DFT results

| Formula | Space group | Case | Method | Remark | Result | measured |
|---|---|---|---|---|---|---|
| LaZnGa₃ | I4mm, tetragonal | neutral point defect La_Zn, 25-atom cell, from the pure elements | r2SCAN | - | E_form 2.69 eV | - |
| ordered Sc₀.₇₅Ga₀.₂₅N (010) surface | C2/m, monoclinic | 7.8 Å film | r²SCAN+rVV10+SOC | - | ionisation energy 3.77 eV | - |
| NbIrCo₂ | P4/mmm, tetragonal | neutral point defect Vac_Nb, 32-atom cell | BLYP | - | density of states N(E) averaged over approximately EF ± 0.4 eV 1.117 states/eV per atom | - |
| β-GaS | P63/mmc | Ir substituting for S, 1 in 16 | HSE06 | - | theoretical width of the largest electronic gap close to EF 1.337 eV; theoretical HOMO-LUMO energy gap ΔEHL 0.000 eV | undoped GaS (P63/mmc): band gap = 2.5 eV |
| Ca₂Fe₂Ge₂N | C2/m, monoclinic | - | SevenNet-l3i5 (machine-learned potential) | - | mean atomic volume 16.7 Å^3/atom | - |
| tetragonal GeP | I4mm | (110) surface, 12.5 Å film | r²SCAN+D3(BJ) | - | density of states N(E) averaged over approximately EF ± 0.2 eV 0.327 states/eV per atom | - |
| HfS₃ | P2₁/m, monoclinic | - | r2SCAN | doubtful: it includes the strain energy of another functional's geometry | E_f -1.41 eV/atom | - |
| Fr2Li2ZnHgSe4 | C222 | - | PET-MAD-S 1.6 (machine-learned potential) | - | E_f -1.13 eV/atom | - |